| formula | system | functional | remark | initial-state shift in N 1s core-electron binding energy (ΔCEBE) from its perfect-crystal value, for a single atom 2.0 Å from the defect center [eV] | average change in nitrogen 1s binding energy from its perfect-crystal value for 2 atoms 2.1 Å from the defect center (initial-state approximation) [eV] | N 1s BE shift vs. the defect-free crystal in the initial-state approximation (single atom 3.0 Å from the defect centre, 3rd highest in value of 3 environments at this distance) [eV] | initial-state N 1s core-level binding energy shift relative to the pristine crystal for an atom 3.0 Å from the defect center (2nd highest value among 3 inequivalent site types at that distance) [eV] | mean initial-state N 1s core-level shift (ΔBE) from the perfect lattice for 2 atoms in the shell 3.0 Å from the defect center, highest in value of the shell's 3 environments [eV] |
|---|---|---|---|---|---|---|---|---|
| hexagonal gallium nitride | Mg on the Ga site next to F at an interstitial site, charge state -2 | r²SCAN | such values missed their lab check | -1.82 | -1.96 | -1.41 | -1.13 | -1.06 |